When the transition state of the gas-phase protolysis SiH2I2 + CH3CH2OH → SiHI2OCH2CH3 + H2 (singlet path) is calculated with ωB97X-D3(BJ), the H–H bond-forming distance is 1.13 angstrom and the MBO(H–H) for the bond being formed is 0.36.
We ran ωB97X-D3(BJ) on the transition state for the gas-phase protolysis reaction SiH(CH3)3 + HBr → SiBr(CH3)3 + H2 (singlet pathway) and found that its H–H bond-forming distance is 0.85 angstrom and its MBO(H–H) for the bond being formed is 0.56.